Computed values

We ran LDA on iridium substituting for gallium (Ir_Ga) in rock-salt GaN [Fm-3m, #225] (substituted fraction x = 1/27) (remark: doubtful: it includes the strain energy of another functional's geometry) and found that its substitution energy E_sub is 2.16 eV.
We ran r²SCAN+D3(BJ) on monoclinic HfSnS3Te [Cm, #8] and found that its density of states within about 0.4 eV of the Fermi energy is 0.076 states/eV per atom.
When a neutral missing aluminum atom (V_Al) (site 7 of 7) in orthorhombic intermetallic Mg3Al13 [Amm2, #38] (supercell size: 32 atoms) is calculated with v2-sregTM (remark: doubtful: the k-mesh, or the interpolation on it, may be too coarse), the density of states within about 0.4 eV of the Fermi energy is 0.369 states/eV per atom.
We ran WC on the (11-20) surface of Sr2AgO2Br [R-3m] (4.0 Å film) and found that its VBM depth below vacuum is 3.75 eV.